First-principles data

Within RPBE//rev-vdW-DF2, cyclo[CH2CH2CH2CH2CH](ads) on Pt(111) (remark: the same calculation in rev-vdW-DF2 missed its lab check) is found to have a formation energy (against CH4(g) and H2(g)) of 4.93 eV. (Sc, N)-codoped rock-salt MgO (2 Sc replacing Mg, 2 N replacing O, 16 formula units) (lowest arrangement found, stress-free, space group Fmmm, pseudocubic axes a ≤ b ≤ c, single domain at 0 K and fixed strain) was studied in PBEsol (remark: not checked against measurements; r2SCAN+rVV10 misses the rise in permittivity seen in real (Be,Mg)O films), where its permittivity between fields of ±1 MV/cm (along c) equals 13.0, its polarization induced by 1 MV/cm (along c) equals 1.07 μC/cm² and its energy density stored at 1 MV/cm (along c) equals 0.53 J/cm³. A zirconium–oxygen divacancy (v_Zr–v_O) in ordered Hf0.5Zr0.5O2 (space group Pc) (on the O site with 2 Hf + 1 Zr neighbours at a mean 2.11 Å, net spin 1 μB at charge +1 and 0 μB at charge 0, in a metastable form at charge 0) was studied in r2SCAN + one-dimensional multiphonon theory with HSE06 coupling (remark: other routes probably dominate; such values missed their lab check badly, and real capture can be far faster), where its direct multiphonon capture cross-section at 300 K (electron capture at charge +1) equals 1.8e-23 cm². Within r2SCAN, Cu diffusion along the coincidence interface of Ru(0001) with N-terminated WC-type TaN(0001) (matched at 16:13 surface cells, rotated by 13.9°, TaN strained by 2.2% and 2.2%) (remark: this method missed its lab check; an idealized interface) is found to have an energy of the substitutional Cu above the most stable state of Cu there of 0.00 eV. Within BEEF-vdW on rescaled rev-vdW-DF2 geometries, subsurface interstitial S under the Al-terminated Al3Ta(110) surface (1.4 S atoms/nm², most stable site 2.15 to 5 Å deep) (remark: the same calculation in rev-vdW-DF2 missed its lab check on pure metals; metastable, as a structure with a displaced host atom lies over 1 eV lower) is found to have an absorption energy (S taken from gaseous H2S minus H2, negative if exothermic) of 3.81 eV and an energy relative to S on the surface of 5.65 eV. The etch step (*O)2SiF(OH) + HF(g) + H2O(g) → (*O)2SiF2 + H2O(g) + H2O(g) (HF replacing OH, with H2O as the proton's relay) on hydroxylated α-quartz SiO2(0001) (9.7 geminal silanols/nm²) (1.44 nm² cell) was studied in transition-state theory on HSE06-D3(BJ)//r2SCAN+rVV10 with a ωB97M-V cluster correction (remark: r2SCAN+rVV10 missed its lab check on barriers; the products lie above the transition state), where its log10 of the rate constant of crossing the barrier in s⁻¹ (from the adsorbed state, 25 °C) equals -3.5, its log10 of the rate constant of crossing the barrier in s⁻¹ (from the adsorbed state, 250 °C) equals 3.3 and its log10 of the rate constant of crossing the barrier in s⁻¹ (from the adsorbed state, 600 °C) equals 7.0. Within TASK on r2SCAN geometries, the F-43m InSb host with cadmium incorporated at 3.12% of the indium lattice positions (4.5×10²⁰ cm⁻³) (periodic array of neutral dopants, at the undoped r2SCAN+rVV10 lattice, no spin-orbit coupling) (remark: not checked against measurements) is found to have a shift of the valence band edge on doping (aligned at the host's cores) of 0.064 eV, a spectral weight kept by the valence band edge of 99 %, a share of the valence band edge on Cd of 1.2 %, a shift of the conduction band edge on doping (aligned at the host's cores) of 0.071 eV, a spectral weight kept by the conduction band edge of 98 % and a share of the conduction band edge on Cd of 1.1 %. Within scalar-relativistic ωB97M-V, an isolated pair of neutral Tc and Re atoms (lowest electronic state found, spin-unrestricted) (remark: unlike r2SCAN's) is found to have a net number of unpaired spins (0.6 Å apart) of 2 and a net number of unpaired spins (2 Å apart) of 0.00. An interstitial hydrogen atom (H_i) in rhombohedral AlLaO3 (space group R-3c) (net spin 1 μB at charge 0 and 0 μB at charge -1) was studied in HSE06 (remark: one charge is never the lowest (negative U); such energies were too low in their lab check), where its vertical emission energy if radiative (electron capture at charge 0) equals 0.17 eV, its vertical photoionization energy (electron release from charge -1) equals 3.59 eV, its vertical emission energy if radiative (hole capture at charge -1) equals 1.88 eV and its vertical photoionization energy (hole release from charge 0) equals 5.29 eV. the reaction Ni(EtCp)2(g) + Al(CH3)3(g) → NiAl(s) + 2 cyclo[C(CHCH3)CHCHCHCH](g) + 3/2 C2H4(g) + 5/2 H2(g) was studied in ωB97M-V with measured sublimation enthalpies and rev-vdW-DF2's formation energy of the solid (remark: this method missed its lab check), where its reaction enthalpy at 298 K equals 1.86 eV. Within HSE06 on r2SCAN geometries, gallium-doped diamond (Fd-3m, 1.56% of C sites substituted, 2.8×10²¹ cm⁻³) (periodic array of neutral dopants, at the undoped r2SCAN lattice, no spin-orbit coupling) (remark: not checked against measurements; unreliable, as the coarse k-mesh may polarize the carriers falsely; its carriers are neither clearly free nor bound) is found to have a spin splitting of the conduction band edge (minority minus majority) of 0.014 eV. Within PBE0-D3(BJ)/SMD//B3LYP-D4, Si–O bond cleavage in Si(OSiH3)F2-OSiH3 (SiO2 cluster model) by acetic acid in aqueous solution (3 further explicit waters, etchant at 1 mol/L, associative path) (remark: this method missed its lab check) is found to have a Gibbs energy of the intermediate relative to the separated reactants (adduct, 25 °C) of 45.9 kJ/mol. Within CCSD(T)//ωB97X-D3(BJ), gaseous Zr(OEt)2 (name: diethoxozirconium) (remark: not checked against measurements) is found to have an anion vertical detachment energy of 0.84 eV. Within HSE06, potassium at the gallium position (K_Ga) in ordered Ga0.25Al0.75P (space group P-43m) (an ordered alloy) is found to have a transition level above valence band (+1/0) of 0.55 eV, a transition level below conduction band (+1/0) of 1.75 eV, a transition level above valence band (0/-1) of 0.95 eV, a transition level below conduction band (0/-1) of 1.36 eV, a transition level above valence band (-1/-2) of 1.34 eV and a transition level below conduction band (-1/-2) of 0.96 eV. cubic In2O3 (space group Ia-3) in which Se replaces 1.04% of the O atoms (4.8×10²⁰ cm⁻³) (periodic array of neutral dopants, at the undoped r2SCAN lattice, no spin-orbit coupling) was studied in r2SCAN (remark: not checked against measurements), where its band velocity relative to the undoped band's (corrected for the array's band folding, conduction band, at the level that one electron per dopant would reach) equals 1, its spectral weight kept by the unfolded band (conduction band, at the level that one electron per dopant would reach) equals 98 %, its share of the band on Se (conduction band, at the level that one electron per dopant would reach) equals 0.7 % and its share of the band on the replaced atom before doping (conduction band, at the level that one electron per dopant would reach) equals 0.4 %. the aqueous cleavage of the In-O bond of In(OH)2(H2O)-OGa(OH)2(H2O) (a cluster model of an oxide of In, Ga, Zn or Sn, such as IGZO or ITO) by HF2⁻ (3 further explicit waters, etchant at 1 mol/L, a path on which the metal first binds the new group) was studied in PBE0-D3(BJ)/SMD//B3LYP-D4 (remark: this method missed its lab check; includes the metal's uptake of water; the metal may hold too few waters; forms with a further bridge, which can be much lower, were left out), where its Gibbs energy of the second transition state relative to the separated reactants (In-F forms, 25 °C) equals -22.1 kJ/mol. interstitial O at the asymmetric 104° grain boundary (2 -3 5)/(-1 0 -1) in MnP-type NiSi (site ranked 111 of 156 from the most stable by a learned potential, 0.79 solute atoms per nm²) was studied in r2SCAN (remark: not checked against measurements; may depend on the cell's size), where its segregation energy from its most stable site in bulk NiSi (negative if bound) equals -0.23 eV. Within RPBE//rev-vdW-DF2, CH3CH(CH3)CH3(ads) → CH3CH(CH2)CH3(ads) + H(ads) on Al/Cu-terminated η2-CuAl(001) in the b < c < a axis setting is found to have an energy of the transition state relative to the gas-phase reactant of 1.81 eV. Within HISS, nickel at the titanium position (Ni_Ti) in anatase TiO2 (net spin 1 μB at charge +1 and 0 μB at charge 0) (remark: the same atoms are lower as another defect) is found to have a mass-weighted displacement ΔQ between the charge states (+1/0) of 2.63 amu^½ Å and a largest displacement of an atom between the charge states (+1/0) of 0.29 Å. Within r2SCAN+rVV10, Si(OEt)4 adsorbed on bare monoclinic HfO2(001) (coverage 0.95 per nm², intact) (remark: partly dissociated, with a bond stretched by over 18%; the surface is metastable, as it has a lower form; at best metastable, as a reacted form is lower in r2SCAN+rVV10) is found to have a shortest bond from adsorbate O to surface Hf of 2.15 Å, a shortest bond from adsorbate Si to surface O of 1.65 Å, a largest change in Si-O bond length on adsorption of 0.326 Å and a largest change in C-O bond length on adsorption of 0.043 Å. the Si-N hydrolysis step in acidic wet etching of SiCN (modeled by the SiF3-N(CH3)SiH3 cluster) with aqueous H3O⁺ (3 further explicit waters, etchant at 1 mol/L, associative path) was studied in ωB97M-V/SMD//B3LYP-D4 (remark: this method missed its lab check; the change with temperature is unreliable; ωB97M-V's Si-N barriers are far below those from measured etch rates), where its Gibbs energy barrier at 80 °C (largest rise from the reactants or any minimum reached first) equals 73.9 kJ/mol, its log10 of the Eyring rate per bond in s⁻¹ (80 °C, 1 mol/L of etchant) equals 1.9, its Gibbs energy barrier at 160 °C (largest rise from the reactants or any minimum reached first) equals 90.9 kJ/mol and its log10 of the Eyring rate per bond in s⁻¹ (160 °C, 1 mol/L of etchant) equals 2.0. polar orthorhombic (Pca21) ZrO2 with Ge on 6.25% of the cation sites and Ce on 6.25% of the cation sites (stress-free, one quasi-random Zr28Ge2Ce2O64 cell) was studied in r2SCAN+rVV10, where its volume per cation site equals 34.33 Å³ and its mean polar displacement of the anions from their fluorite sites equals 0.215 Å. An In atom (neighbours O at 2.06, 2.08, 2.18, 2.18 and 2.23 Å; nearest metal Ga at 3.12 Å; 1.93 Å from the defect) at an O vacancy (charge +2; the missing O was bonded to 1 In and 2 Ga; nearest metals In at 1.9 Å, Ga at 2.0 Å, Ga at 2.6 Å, Ga at 2.7 Å and In at 3.3 Å) in amorphous indium-gallium oxide (1:5 In:Ga) was studied in LAK ΔSCF on r2SCAN geometries (remark: not checked against measurements; a learned potential made the glass; includes a lasting rearrangement of the glass; without the cell's charged background, about 0.2 eV higher per unit of positive charge), where its core-level In 3d binding-energy shift (relative to its element's mean in the defect-free film) equals 0.30 eV. Within PBE0-D3(BJ) on r2SCAN+rVV10 geometries, the reaction Si-Si + HBr → Si-Br + H-Si of one molecule with one Si-Si bond in hydrogenated amorphous silicon, with 10% H (modelled as H12Si108) (at one 2.33 Å bond picked for a low transition state, with the attacked Si bonded to 4 Si, and the leaving Si to 4 Si at angles of 89°, 111° and 134° to the bond) (remark: a learned potential made the glass; the attacked bond doesn't fully break) is found to have a calculated gap of the cell at Γ (at the transition state) of 2.33 eV and a calculated gap of the cell at Γ (in the product) of 2.35 eV. MgZnO2, Pmc2₁ phase, with 12.5% of Mg replaced by Sb (2.6 × 10^21 cm^-3) (ordered alloy, periodic array of neutral dopants, at the undoped r2SCAN lattice, site symmetry m, no spin-orbit coupling) was studied in HSE06 on r2SCAN geometries (remark: not checked against measurements; the host is distorted throughout the cell; another form is close in energy, and other methods may prefer it), where its mean energy of the majority-spin Sb p level in the conduction band (above the valence band edge) equals 5.42 eV, its bottom of the majority-spin Sb p level in the conduction band (above the valence band edge) equals 4.64 eV, its top of the majority-spin Sb p level in the conduction band (above the valence band edge) equals 6.01 eV, its filling of the majority-spin Sb p level in the conduction band equals 0.0 % and its share on Sb of the majority-spin Sb p level in the conduction band equals 37 %. Within RPBE//rev-vdW-DF2, the reaction TiI4* → TiI3* + I* on Al-terminated γ-TiAl(110) precovered with 17.5 Al per nm² (1.37 nm² cell) (remark: it binds differently on the clean surface; DFT didn't follow the whole path; the clean surface's value is doubtful) is found to have an energy of the transition state less that on the clean surface, both relative to the gas of -0.61 eV. A freestanding 0.67 nm (0001) film of Re (space group P6_3/mmc) (3 atomic layers, 300 K, current along [1-100]) was studied in RPBE on rescaled r2SCAN geometries (remark: not checked against measurements), where its ballistic conductance per width (Fermi level shifted by -0.2 eV) equals 13.9 G₀/nm, its ballistic conductance per width (Fermi level shifted by -0.1 eV) equals 15.0 G₀/nm, its ballistic conductance per width (Fermi level shifted by +0.1 eV) equals 14.3 G₀/nm and its ballistic conductance per width (Fermi level shifted by +0.2 eV) equals 13.0 G₀/nm. near-surface diffusion of atomic F into the Rh(110) slab (1.6 F atoms/nm², from its most stable site on the surface to that up to 2.15 Å deep) was studied in BEEF-vdW + harmonic transition-state theory on rescaled rev-vdW-DF2 geometries and vibrations (remark: not checked against measurements; the saddle leads to a state with a displaced host atom), where its log10 of the rate constant in s⁻¹ (200 °C) equals -34.0, its log10 of the rate constant in s⁻¹ (300 °C) equals -25.9 and its log10 of the rate constant in s⁻¹ (400 °C) equals -20.2. Within PBEsol on r2SCAN geometries, Ga migration by the vacancy mechanism in WC (space group P-6m2) (on C's site, paired with a vacancy of C, rich limits set by the pure elements or spontaneous vacancies, ignoring other compounds) (remark: the same calculation in r2SCAN missed its lab check; diffusion in real samples may be far faster) is found to have an activation energy of diffusion with equilibrium vacancies (W-rich) of 4.93 eV and an activation energy of diffusion with equilibrium vacancies (C-rich) of 5.43 eV. An O atom (bonded to 4 In; 2.65 Å from the defect) at an O vacancy with one H 4.3 Å away (charge -1; as H on metal; the missing O was bonded to 2 In and 1 Ga; the metals nearest to the vacant site are In at 1.8 Å, In at 2.0 Å, In at 2.2 Å, In at 2.3 Å and In at 3.8 Å) in amorphous indium-gallium oxide (2:1 In:Ga) was studied in LAK on r2SCAN geometries (remark: such values missed their lab check; a learned potential made the glass; it may ionize in a larger cell; metals trap two of the electrons, and in HSE06 such forms are almost never as stable as charge +1), where its quadrupole coupling C_Q of ¹⁷O equals -2.59 MHz. Within r2SCAN+rVV10, the •Ge≡Ge3 defect near the Al2O3/Ge(001) interface (0.7 Å into the Ge from interface 1, the upper (001) face of Ge against Al2O3, total charge 0, reaction: Ge-H + H′2 → Ge-H′ + HH′) (remark: one path at one site in one model; an end point may not be fully relaxed; more than one step, with one saddle converged; HSE06 and r2SCAN have different tops; not checked against measurements) is found to have an energy of the transition state relative to the neutral passivated site alone and H2 in the gas of 0.85 eV. Within r2SCAN, (Sr, Hf) co-doped layered hexagonal GaN with 12.5% Sr and 12.5% Hf on the cation sites, layers held flat (stress-free, one quasi-random Ga36Sr6Hf6N48 cell) (remark: not checked against measurements) is found to have an energy relative to the wurtzite phase of 334.8 meV per formula unit.